Ni/Si-terminated NiSi(010) slab with C substituted for one of its top-layer Si atoms, c > a > b cell setting
functional: rev-vdW-DF2
C z-coordinate relative to the top atoms of the clean slab (positive towards vacuum): -0.51 angstrom
Δr(C) relative to the lattice site: 0.59 angstrom
shortest C–Ni distance: 1.88 angstrom
net charge on carbon (Bader partitioning): -0.64 e
greatest distance moved by a host atom: 0.28 angstrom

extra Mg atom in hydrogenated amorphous silicon carbide (SiC:H) with 42% H, q = +1, midgap Fermi level, mean over the most stable site in each supercell
functional: DD-PBE0 on r2SCAN geometries
remark: not checked against measurements; the glass is a bond-switching model; charge or spin leaves the guest in some cells
solution energy relative to a free Mg atom: 0.65 eV

B2 ScCd [Pm-3m], r2SCAN structure
functional: r2SCAN + Boltzmann transport with a constant mean free path
remark: this method missed its lab check
ordinary Hall effect (OHE) coefficient at 295 K (weak field, negative for electrons): 1.40 ×10⁻¹⁰ m³/C

the gas-phase dissociative ionization e⁻ + Ni(CO)2(PMe3) → Ni(CO)2 + PMe3⁺ + 2 e⁻
functional: ωB97M-V//ωB97X-D3(BJ)
remark: not checked against measurements
thermochemical threshold at 0 K: 9.26 eV

HfCp(NMe2)3 adsorbed on bare Rh(111), intact molecule, surface coverage 1.01 nm^-2
functional: rev-vdW-DF2
remark: the same calculation in r2SCAN+rVV10 missed its lab check
binding energy to the surface (negative if bound): -2.80 eV

O2 interstitial in amorphous InGaZnO4, site by a void, relaxed structure for q = 0: triplet O2, zero metal coordination on each O
functional: HSE06
remark: a learned potential made the glass; not checked against measurements, and a related check on crystals missed; one site in one model
trap depth Ec − Et (2-/1-): 0.25 eV

baddeleyite-type HfO2, Se at the O position, O sublattice position coordinated by 3 Hf atoms, mean separation 2.08 Å, total spin magnetization 0 μB (charge state +4), 1 μB (charge state +3), metastable state of the +4 defect
functional: DD-r2SCAN
remark: it has rearranged away from the named sites; one charge is never the lowest (negative U); such barriers missed their lab check, and real ones can be far lower
non-radiative electron-capture barrier by Marcus theory, starting from charge state +4: 0.76 eV

additional molybdenum atom in the amorphous Nb2O5 matrix, q = +1, midgap Fermi level, mean over the most stable site in each supercell
functional: r2SCAN
remark: not checked against measurements; a learned potential made the glass
formation energy in the Mo-rich limit (bulk Mo reference): -0.64 eV
solution energy relative to a free Mo atom: -6.25 eV

free-standing (110) slab of monoclinic (P21/c) ZrO2 with 8 cation layers, 3 HCl(ads) per side per cell, cell area 39 Å²
functional: r2SCAN+rVV10
remark: not checked against measurements
mean metal–ligand bond length of surface OH species attached to 3 metal centres: 2.28 angstrom
mean QTAIM charge of surface OH with 3 nearest-neighbour cations: -0.68 e
avg. M–H2O bond length (surface H2O, bound to 1 cation): 2.17 angstrom
mean Bader charge of surface μ_1-H2O: -0.01 e

Pd2Al3 [P-3m1, no. 164], Al vacancy, crystallographic orbit of multiplicity 1, site-symmetry group -3m.
functional: r2SCAN + dilute-defect thermodynamics with r2SCAN vibrations
remark: this method missed its lab check on diffusion in compounds
log10 of the equilibrium defect site fraction (per lattice site) at 400 °C, on-stoichiometry: -14.7
log10 of the equilibrium defect concentration per lattice site at 400 °C with 0.2 at.% excess Al: -15.4
log10 of the equilibrium defect concentration per lattice site at 400 °C with 0.2 at.% excess Pd: -13.8

cyclo[CCCH2CHCCHCH2CH] adsorbed on Ir(111)
functional: rev-vdW-DF2
remark: this method missed its lab check
energy of formation from CH4(g) and H2(g): 7.10 eV

beryllium- and titanium-codoped wurtzite GaN, with 16.7% and 16.7% of cation sites occupied, respectively, cell and ions relaxed to zero stress, one Ga32Be8Ti8N48 SQS cell, single ferroelectric domain
functional: r2SCAN+rVV10
clamped-ion e33: -0.97 C/m2
piezoelectric tensor component e33, internal-displacement contribution: 2.18 C/m2
C33 (clamped-ion): 438 GPa

gaseous GaMe(OtBu)⁺, singlet, cation of: (tert-butoxo)(methyl)gallium
functional: ωB97X-D3(BJ)
charge on the Ga atom from Hirshfeld population analysis (HPA): 0.84 e
methyl ligand Hirshfeld charge q(Me): 0.10 e
Hirshfeld charge q(OtBu): 0.06 e

wurtzite GaN [P63mc], Fe on Ga's site
functional: DD-RSH-CAM
remark: this method missed its lab check on levels
free-to-bound emission linewidth at room temperature (hole capture in charge state -1): 0.54 eV

dimer-reconstructed Si(100)-(2×1) surface with each dimer atom capped by one Cl, etch step (*Si)2SiCl2 + HCl(g) → (*Si)SiCl3 + *SiH (HCl breaking the Si-Si back bond; once the site has reacted with 1 HCl), cell area 1.18 nm²
functional: ωB97M-V//r2SCAN+rVV10
remark: r2SCAN+rVV10 missed its lab check on barriers; includes the strain of a crowded layer
E(TS) − E(adsorbed state): 1.90 eV
transition state energy with respect to the separated reactants: 1.72 eV
reverse activation barrier, Ea,rev: 2.52 eV
effective barrier, defined as the largest rise from any state to a later state: 1.90 eV

short-circuited Ni(110)/wurtzite AlN(0001)/Ni(110) capacitor, single-domain film of 8 cation layers, sharp interfaces, fcc Ni electrodes strained to the film lattice, layer 1 at the interface P points away from
functional: r2SCAN+rVV10
remark: not checked against measurements
out-of-plane polar off-centering of cations relative to anions in cation plane 7: 0.58 angstrom
out-of-plane polar off-centering of cations relative to anions in cation plane 8: 0.62 angstrom

SiO2/Si(111), Si atom (bonded to 3 O at 1.62 to 1.63 Å and 1 Si at 2.38 Å; 1.3 Å from the defect's centre; 6.0 Å into the amorphous SiO2 from the interface) at an O vacancy (charge 0; 5.1 Å into the amorphous SiO2 from the interface) in a stack
functional: HSE06 ΔSCF
remark: atoms' shifts narrowly missed their lab check; one small model of the interface; the frozen core made Si's shifts 12% too large in test molecules
Si 2p BE shift vs. the same atom without the defect: -0.61 eV

bond-breaking step that turns adsorbed TiNBr2 into adsorbed TiNBr plus bromine adatom on N/Ti-terminated TiN(100)
functional: optB88-vdW//rev-vdW-DF2
remark: the same calculation in rev-vdW-DF2 missed its lab check; the saddle has no imaginary mode on a rigid slab
intrinsic activation energy of the surface step, from the adsorbed reactant: 1.31 eV

gas-phase dissociative ionization e⁻ + In(OMe)2 → In(OMe) + OCH3⁺ (rearranged) + 2 e⁻
functional: ωB97M-V//ωB97X-D3(BJ)
remark: not checked against measurements
thermochemical threshold at 0 K: 8.24 eV

ordered Hf0.5Zr0.5O2 [Cmmm, no. 65], Co at the Zr position
functional: r2SCAN
Bader charge of the Co atom in charge state +2: 1.80 e
Bader charge of the Co atom in charge state +1: 1.79 e
Bader charge of the Co atom in charge state 0: 1.72 e
Bader charge of the Co atom in charge state -2: 1.42 e
Bader charge of the Co atom in charge state -3: 1.00 e

Al [Fm-3m, no. 225], decohesion at a (111) layer of interstitial hydrogen atoms, hydrogen sheet concentration 7.26/nm², equivalent to 1 in every 2 primitive planar cells, neutral supercell, split at an interlayer distance of 2.30 Å
functional: r2SCAN
change in relaxed work of separation per H atom (bulk-to-surface segregation energy, negative if embrittling): -0.62 eV
relative change in relaxed work of separation with respect to the pure crystal: -38.3 %

gallium–tin neutral-atom pair in isolation, lowest state found, referenced to the free atoms
functional: scalar-relativistic Hartree-Fock
remark: not checked against measurements
interaction energy at a separation of 0.7 Å: 734.0 eV
interaction energy at a separation of 0.8 Å: 455.5 eV
interaction energy at a separation of 0.9 Å: 284.7 eV
interaction energy at a separation of 1 Å: 175.9 eV
interaction energy at a separation of 1.1 Å: 110.0 eV
interaction energy at a separation of 1.2 Å: 70.08 eV

Si44O66 model of amorphous SiOₓ with x = 1.5, reaction Si-Si + HF → Si-F + H-Si of one molecule with one Si-Si bond, at one 2.33 Å bond picked as typical, with the attacked Si bonded to 1 O and 3 Si, and the leaving Si to 3 O and 1 Si at angles of 105°, 110° and 115° to the bond, with the molecule beside it, before it reacts
functional: r2SCAN+rVV10
remark: the glass is a bond-switching model
Si(attacked)–Si(leaving) distance: 2.32 angstrom
d(Si–F) between the attacked atom and the F from the molecule: 2.50 angstrom
distance of the transferred hydrogen atom from the molecule's fluorine atom: 0.99 angstrom
internuclear distance r from the migrating H to the leaving-group Si: 2.34 angstrom

amorphous indium gallium zinc oxide with an atomic ratio of In:Ga:Zn = 3:1:2, In atom (neighbours O at 2.05, 2.06, 2.10 and 2.15 Å; nearest metal Zn at 3.22 Å; 5.03 Å from the defect) at an O vacancy (charge +1; the missing O was bonded to 2 In and 1 Ga; nearest metals In at 1.9 Å, In at 2.1 Å, Ga at 2.3 Å, In at 3.3 Å and In at 3.7 Å)
functional: r2SCAN
remark: not checked against measurements; a learned potential made the glass; it may ionize in a larger cell; this method's Ga and In couplings were 30 to 70% too small in two measured radicals; the isotropic part lacks core polarization; this form is never the stable one in HSE06
Fermi contact term for ¹¹⁵In: 77.5 MHz
smallest-magnitude principal value of the ¹¹⁵In hyperfine tensor: 76.4 MHz
principal value of A(¹¹⁵In) with the second-largest magnitude: 76.7 MHz
largest-magnitude principal value of the ¹¹⁵In hyperfine tensor: 79.4 MHz